formula; case; functional; magnetic entropy change −ΔSm at 5 T averaged from 30 to 60 K [J/(kg K)]; −ΔSM^max (μ_0ΔH = 5 T) [J/(kg K)]; Monte Carlo estimate of the magnetic ordering temperature TC [K]; measured
rock-salt EuS; low: 30, high: 60, field: 5; UppASD; 19.1; 24.9; 41; Curie temperature 16 K (approximate value)